Simulation summary

Q: What does DFT-LDA give for TaMoSi3C5 (R3m)?
A: The density of states within about 0.2 eV of the Fermi level is 0.389 states/eV per atom.

Task: estimate the r2SCAN meta-GGA result for C15 ZrCo2 (-0.8% axial strain in the [001] direction).
Answer: calculated band gap 0.0 eV